{"formula": "Cs₃H₂F", "sg": "Cmcm", "xc": "GGA-PBEsol", "absorption edge at α = 10 μm⁻¹ [eV]": 3.459, "589 nm reflectivity [%]": 9.994, "n(589 nm)": 1.925, "k at 589 nm": 0.000, "n(193 nm)": 1.697, "k at 193 nm": 0.654}
{"formula": "ordered NbRuGe₀.₅Si₀.₅", "sg": "Pmc2₁", "xc": "PET-OMat-S (machine-learned potential)", "K0 [GPa]": 211}